{"compound": "SrCoF5", "space_group": "No. 15", "method": "r2SCAN+U", "occupation n_3d per Co atom": 6.6, "centroid of the occupied Co 3d PDOS (E_VBM = 0) [eV]": -4.19, "occupation n_2p per F atom": 5.7, "centroid of the occupied F 2p PDOS (E_VBM = 0) [eV]": -1.91}
{"compound": "Sc3HfFe8", "space_group": "No. 160", "method": "r2SCAN meta-GGA", "occupation n_3d per Sc atom": 2.0, "occupied Sc 3d band centre relative to EF [eV]": -1.50, "occupation n_5d per Hf atom": 3.2, "occupied Hf 5d band centre relative to EF [eV]": -2.03, "occupation n_3d per Fe atom": 6.8, "occupied Fe 3d band centre relative to EF [eV]": -2.08}
{"compound": "Ba2CdO2Br2", "space_group": "No. 12", "method": "r2SCAN+rVV10", "occupation n_5p per Ba atom": 6.0, "centroid of the occupied Ba 5p PDOS (E_VBM = 0) [eV]": -10.44, "occupation n_4d per Cd atom": 9.9, "centroid of the occupied Cd 4d PDOS (E_VBM = 0) [eV]": -6.63, "occupation n_2p per O atom": 5.4, "centroid of the occupied O 2p PDOS (E_VBM = 0) [eV]": -0.70}
{"compound": "Mn5Ga2Al", "space_group": "I4/mmm", "method": "r2SCAN meta-GGA", "occupation n_3d per Mn atom": 5.7, "occupied Mn 3d band centre relative to EF [eV]": -2.83, "occupation n_4s per Ga atom": 1.2, "occupied Ga 4s band centre relative to EF [eV]": -7.24, "occupation n_4p per Ga atom": 2.6, "occupied Ga 4p band centre relative to EF [eV]": -3.88}
{"compound": "TaVGaC", "space_group": "No. 186", "method": "r2SCAN meta-GGA", "occupation n_4p per Ga atom": 2.2, "occupied Ga 4p band centre relative to EF [eV]": -3.46, "occupation n_2p per C atom": 3.3, "occupied C 2p band centre relative to EF [eV]": -4.94}
{"compound": "TiV2Rh5", "space_group": "Pbam", "method": "r2SCAN meta-GGA", "occupation n_3d per Ti atom": 2.7, "occupied Ti 3d band centre relative to EF [eV]": -2.98, "occupation n_3d per V atom": 3.7, "occupied V 3d band centre relative to EF [eV]": -2.40, "occupation n_4d per Rh atom": 8.3, "occupied Rh 4d band centre relative to EF [eV]": -3.22}
{"compound": "LaY3Ni2", "space_group": "No. 12", "method": "r2SCAN meta-GGA", "occupation n_3d per Ni atom": 8.9, "occupied Ni 3d band centre relative to EF [eV]": -2.06}
{"compound": "Y4PdIn", "space_group": "No. 216", "method": "r2SCAN meta-GGA", "occupation n_5p per In atom": 2.5, "occupied In 5p band centre relative to EF [eV]": -2.03}
{"compound": "Nb2BC", "space_group": "No. 63", "method": "r2SCAN meta-GGA", "occupation n_4d per Nb atom": 4.0, "occupied Nb 4d band centre relative to EF [eV]": -3.61, "occupation n_2p per B atom": 2.5, "occupied B 2p band centre relative to EF [eV]": -4.35, "occupation n_2p per C atom": 3.2, "occupied C 2p band centre relative to EF [eV]": -4.51}
{"compound": "LiGa2SbO6", "space_group": "No. 15", "method": "r2SCAN meta-GGA", "occupation n_5p per Sb atom": 1.1, "centroid of the occupied Sb 5p PDOS (E_VBM = 0) [eV]": -4.66, "occupation n_2p per O atom": 5.0, "centroid of the occupied O 2p PDOS (E_VBM = 0) [eV]": -2.39}
{"compound": "Fe2Pt9Ga", "space_group": "No. 123", "method": "r2SCAN meta-GGA", "occupation n_3d per Fe atom": 6.3, "occupied Fe 3d band centre relative to EF [eV]": -4.24, "occupation n_5d per Pt atom": 9.0, "occupied Pt 5d band centre relative to EF [eV]": -3.61, "occupation n_4s per Ga atom": 1.3, "occupied Ga 4s band centre relative to EF [eV]": -6.98}
{"compound": "Sc4Ir2Ga", "space_group": "R-3m", "method": "r2SCAN meta-GGA", "occupation n_4p per Ga atom": 2.8, "occupied Ga 4p band centre relative to EF [eV]": -2.52}
{"compound": "ScHfNi2", "space_group": "No. 38", "method": "r2SCAN meta-GGA", "occupation n_3d per Sc atom": 1.9, "occupied Sc 3d band centre relative to EF [eV]": -2.12, "occupation n_5d per Hf atom": 3.2, "occupied Hf 5d band centre relative to EF [eV]": -2.40, "occupation n_3d per Ni atom": 8.8, "occupied Ni 3d band centre relative to EF [eV]": -2.26}
{"compound": "Ba4AmO5", "space_group": "No. 79", "method": "r2SCAN meta-GGA", "occupation n_5p per Ba atom": 5.8, "occupied Ba 5p band centre relative to EF [eV]": -13.71, "occupation n_6d per Am atom": 1.1, "occupied Am 6d band centre relative to EF [eV]": -4.02, "occupation n_5f per Am atom": 6.7, "occupied Am 5f band centre relative to EF [eV]": -0.34}
{"compound": "Zr2TiNi4Sb4", "space_group": "No. 6", "method": "r2SCAN meta-GGA", "occupation n_5s per Sb atom": 1.6, "occupied Sb 5s band centre relative to EF [eV]": -10.24, "occupation n_5p per Sb atom": 3.7, "occupied Sb 5p band centre relative to EF [eV]": -3.80}
{"compound": "BaMnPF", "space_group": "P4/nmm", "method": "r2SCAN meta-GGA", "occupation n_2p per F atom": 5.7, "centroid of the occupied F 2p PDOS (E_VBM = 0) [eV]": -5.67}
{"compound": "high-temperature hexagonal barium aluminum oxide", "method": "r2SCAN meta-GGA", "occupation n_5p per Ba atom": 5.9, "centroid of the occupied Ba 5p PDOS (E_VBM = 0) [eV]": -10.48, "occupation n_3p per Al atom": 0.7, "centroid of the occupied Al 3p PDOS (E_VBM = 0) [eV]": -2.86, "occupation n_2p per O atom": 5.3, "centroid of the occupied O 2p PDOS (E_VBM = 0) [eV]": -1.82}
{"compound": "Cr3H9S2O15", "space_group": "No. 1", "method": "r2SCAN+U+rVV10", "occupation n_2p per O atom": 4.9, "centroid of the occupied O 2p PDOS (E_VBM = 0) [eV]": -4.18}
{"compound": "Sn15Os3O14", "space_group": "Cm", "method": "r2SCAN meta-GGA", "occupation n_2p per O atom": 5.0, "centroid of the occupied O 2p PDOS (E_VBM = 0) [eV]": -4.08}
{"compound": "K2U2ZrS6", "space_group": "C2/m", "method": "r2SCAN+rVV10", "occupation n_3p per K atom": 6.0, "occupied K 3p band centre relative to EF [eV]": -15.01, "occupation n_6d per U atom": 2.2, "occupation n_5f per U atom": 3.0, "occupied U 5f band centre relative to EF [eV]": -0.79, "occupation n_4d per Zr atom": 2.6}
{"compound": "RbKCdBr4", "space_group": "No. 11", "method": "r2SCAN+rVV10", "occupation n_4p per Rb atom": 6.0, "centroid of the occupied Rb 4p PDOS (E_VBM = 0) [eV]": -9.29, "occupation n_3p per K atom": 6.0, "centroid of the occupied K 3p PDOS (E_VBM = 0) [eV]": -12.01, "occupation n_4d per Cd atom": 10, "centroid of the occupied Cd 4d PDOS (E_VBM = 0) [eV]": -7.08}
{"compound": "UFeGeN", "space_group": "P4/nmm", "method": "r2SCAN meta-GGA", "occupation n_4s per Ge atom": 1.4, "occupied Ge 4s band centre relative to EF [eV]": -8.84, "occupation n_4p per Ge atom": 3.0, "occupied Ge 4p band centre relative to EF [eV]": -2.78, "occupation n_2p per N atom": 3.6, "occupied N 2p band centre relative to EF [eV]": -4.03}
{"compound": "C2H6NO4RbS2", "space_group": "No. 14", "method": "r2SCAN+rVV10", "occupation n_2p per N atom": 4.1, "centroid of the occupied N 2p PDOS (E_VBM = 0) [eV]": -2.47, "occupation n_1s per H atom": 0.6, "centroid of the occupied H 1s PDOS (E_VBM = 0) [eV]": -4.95, "occupation n_3p per S atom": 1.5, "centroid of the occupied S 3p PDOS (E_VBM = 0) [eV]": -6.29}
{"compound": "Zr2AuGe2", "space_group": "P4/mbm", "method": "r2SCAN meta-GGA", "occupation n_4p per Ge atom": 3.0, "occupied Ge 4p band centre relative to EF [eV]": -4.10}
{"compound": "Pd3Pt2Au4", "space_group": "C2/m", "method": "r2SCAN meta-GGA", "occupation n_4d per Pd atom": 9.3, "occupied Pd 4d band centre relative to EF [eV]": -2.24, "occupation n_5d per Pt atom": 9.1, "occupied Pt 5d band centre relative to EF [eV]": -2.57, "occupation n_5d per Au atom": 9.7, "occupied Au 5d band centre relative to EF [eV]": -4.02}
{"compound": "CoNi4Ru", "space_group": "No. 12", "method": "r2SCAN meta-GGA", "occupation n_3d per Co atom": 7.7, "occupied Co 3d band centre relative to EF [eV]": -2.95, "occupation n_3d per Ni atom": 8.8, "occupied Ni 3d band centre relative to EF [eV]": -2.25, "occupation n_4d per Ru atom": 7.4, "occupied Ru 4d band centre relative to EF [eV]": -3.07}
{"compound": "K2AgCeBr6", "space_group": "P21/c", "method": "r2SCAN+U", "occupation n_3p per K atom": 6.0, "centroid of the occupied K 3p PDOS (E_VBM = 0) [eV]": -13.16, "occupation n_4d per Ag atom": 9.9, "centroid of the occupied Ag 4d PDOS (E_VBM = 0) [eV]": -2.41, "occupation n_5d per Ce atom": 1.6, "occupation n_4f per Ce atom": 1.2}
{"compound": "Ca2Rh4SnSb3", "space_group": "No. 115", "method": "r2SCAN meta-GGA", "occupation n_4d per Rh atom": 8.6, "occupied Rh 4d band centre relative to EF [eV]": -2.67, "occupation n_5s per Sn atom": 1.4, "occupied Sn 5s band centre relative to EF [eV]": -7.97, "occupation n_5p per Sn atom": 2.8, "occupied Sn 5p band centre relative to EF [eV]": -3.48}
{"compound": "ZrNi2Pt", "space_group": "No. 123", "method": "r2SCAN meta-GGA", "occupation n_4d per Zr atom": 3.1, "occupied Zr 4d band centre relative to EF [eV]": -4.08, "occupation n_3d per Ni atom": 8.9, "occupied Ni 3d band centre relative to EF [eV]": -2.55, "occupation n_5d per Pt atom": 8.9, "occupied Pt 5d band centre relative to EF [eV]": -4.78}
{"compound": "SrYIn", "space_group": "No. 62", "method": "r2SCAN meta-GGA", "occupation n_4d per Y atom": 1.9, "centroid of the occupied Y 4d PDOS (E_VBM = 0) [eV]": -1.25, "occupation n_5s per In atom": 1.4, "centroid of the occupied In 5s PDOS (E_VBM = 0) [eV]": -5.31, "occupation n_5p per In atom": 3.2, "centroid of the occupied In 5p PDOS (E_VBM = 0) [eV]": -1.11}
{"compound": "KNH2 (potassamide)", "space_group": "No. 11", "method": "r2SCAN+rVV10", "occupation n_3p per K atom": 6.0, "centroid of the occupied K 3p PDOS (E_VBM = 0) [eV]": -13.00, "occupation n_2p per N atom": 4.5, "centroid of the occupied N 2p PDOS (E_VBM = 0) [eV]": -2.40, "occupation n_1s per H atom": 0.4, "centroid of the occupied H 1s PDOS (E_VBM = 0) [eV]": -5.67}
{"compound": "CsNaBaBr4", "space_group": "No. 11", "method": "r2SCAN+rVV10", "occupation n_5p per Cs atom": 6.0, "centroid of the occupied Cs 5p PDOS (E_VBM = 0) [eV]": -6.78, "occupation n_5p per Ba atom": 6.0, "centroid of the occupied Ba 5p PDOS (E_VBM = 0) [eV]": -11.38, "occupation n_4p per Br atom": 5.8, "centroid of the occupied Br 4p PDOS (E_VBM = 0) [eV]": -1.06}